{"formula": "(110)-oriented TaNbWMo surface", "sg": "P4mm", "case": "6.8-Å-thick slab", "xc": "DFT-HSE06", "density of states within about 0.2 eV of the Fermi level [states/eV per atom]": 0.802}